Simulation summary

Rh(111)/SrHfO$_3$(001) by r²SCAN+rVV10 (remark: this method failed a lab check: a work of adhesion's change between two substrates) → work of separation 1.58 J m⁻², work of adhesion (capped at twice the metal surface energy) 1.58 J m⁻², equilibrium wetting angle θ$_{eq}$ 114 degrees
WN(0001) with a NbSb$_2$(10$\bar{1}$) overlayer by r²SCAN+rVV10 → work of separation 2.73 J m⁻², minimum atom–atom distance between film and substrate 2.66 Å, interfacial contact potential -0.374 eV
Imma Zn2SnO4(001) [spinel (100)] on Fm-3m AgCl(100) by r²SCAN+rVV10 → work of separation 0.874 J m⁻², minimum atom–atom distance between film and substrate 2.17 Å, dipole-induced potential shift at the interface -0.615 eV
PtSi(011) with an Al(100) overlayer by r²SCAN+rVV10 → work of separation 2.07 J m⁻², minimum atom–atom distance between film and substrate 2.40 Å, interfacial contact potential -0.701 eV
R-3 MgTiO3(01-12) on P31c Si3N4(10-10) by r²SCAN+rVV10 → work of separation 2.17 J m⁻², minimum atom–atom distance between film and substrate 1.62 Å, dipole-induced potential shift at the interface -1.18 eV
Cu$_2$CdSiTe$_4$(001) with an orthorhombic perovskite BaTiO$_3$(100) overlayer by r²SCAN+rVV10 → work of separation 0.614 J m⁻², minimum atom–atom distance between film and substrate 1.93 Å, dipole-induced potential shift at the interface -0.138 eV
Pt$_3$Sn(111)/N-terminated MoN(11$\bar{2}$0) by r²SCAN+rVV10 → work of separation 1.39 J m⁻², work of adhesion (capped at twice the metal surface energy) 1.39 J m⁻², equilibrium wetting angle θ$_{eq}$ 101 degrees, interfacial distance 1.85 Å
Ac(110) with a Ni$_3$Si(110) overlayer by r²SCAN+rVV10 → work of separation 3.41 J m⁻², minimum atom–atom distance between film and substrate 2.64 Å, interfacial contact potential 1.64 eV